Formula; Symmetry; Case; Functional; Remark; Result
Nb1 Ta10 (001); C2/m, No. 12; 7.1 Å slab; HSE; doubtful: it includes the strain energy of another functional's geometry; surface energy 2.86 J/m2
Ni1 Pd2 Rh7; C2, No. 5; -; r2SCAN+rVV10; -; "density of states within about 0.4 eV of the Fermi level 1.388 states/eV per atom; spin polarisation near the Fermi level -3.05 %; largest spin moment on one atom 1.012 μB"
B1 Cd1 Li1 O3 (001); P-1, No. 2; 11.0 Å slab; PET-OMAD-S (machine-learned potential); -; surface energy 0.31 J/m2
Cd3 S3 Se1 Zn1; Pmm2, No. 25; -; GGA-PBEsol; -; hole mass (harmonic mean over directions) 0.266 m_e
Si6 Ti1 V2 (001); C222, No. 21; 6.4 Å slab; r²SCAN; -; net moment 0.35 μB/atom
In3Ga2AsSb4; Cm; (010) surface, 6.7 Å film; GGA-PBEsol; -; ionization energy 4.68 eV
Mo5 Nb6 Ru1 (001); Immm, No. 71; 13.5 Å slab; MACE-MPA-0 (machine-learned potential); -; surface energy 2.60 J/m2
Ba3GeO5; P-43m; In substituting for Ge, 1 in 4; r²SCAN; -; "net spin moment of the cell 1 μB; largest spin moment on one atom 0.251 μB"
Al2 Mo1 N2 Zr3 (11-20); P3m1, No. 156; 7.9 Å slab; PET-OMat-S (machine-learned potential); -; surface energy 1.68 J/m2
Ag3 Mg4; R-3, No. 148; neutral V_Mg defect (next to 6 Ag and 8 Mg), 28-atom simulation cell, Ag-rich chemical potentials; vdW-DF-cx; doubtful: it includes the strain energy of another functional's geometry; defect formation energy -0.02 eV
BaYPt2P2; P-3m1; -; MACE-MPA-0 (machine-learned potential); -; bulk modulus 93 GPa
In2 Mg1 Sc3; -; (110)-oriented film, approximately 8 Å thick; GGA-PBEsol; -; "lattice constant a 4.995 Å; lattice constant b 10.47 Å; mean distance to the nearest neighbour 2.998 Å; height between the outermost atoms 5.302 Å"